{"formula": "HfZrO4", "sg": "Pc", "case": "F on O's site next to W on Hf's site, polar orthorhombic phase, Hf and Zr in alternate (001) planes, charge +1, spin 1, on the O site with 2 Hf and 1 Zr at a mean 2.11 Å, about C1 symmetry, nucleus: O with 1 W at 2.07 Å, 2 Zr at 2.14 to 2.26 Å and 1 Hf at 2.24 Å, 2.07 Å from the atom with the most spin", "xc": "r²SCAN on HSE06 geometries", "remark": "in a test radical the isotropic part was over 25% off the all-electron value", "a_iso(¹⁷O) [MHz]": -3.28, "uniaxial hyperfine constant b of the oxygen-17 nucleus (A∥ = a + 2b) [MHz]": 2.56}
{"formula": "low quartz (SiO2)", "case": "Al-S pair (Al_Si–S_O), charge +2, spin 1/2, about C1 symmetry, nucleus: O with 2 Si at 1.59 to 1.64 Å, 3.05 Å from the atom with the most spin", "xc": "r²SCAN on HSE06 geometries", "remark": "in a test radical the isotropic part was over 25% off the all-electron value", "a_iso(¹⁷O) [MHz]": -8.71, "uniaxial hyperfine constant b of the oxygen-17 nucleus (A∥ = a + 2b) [MHz]": -2.38}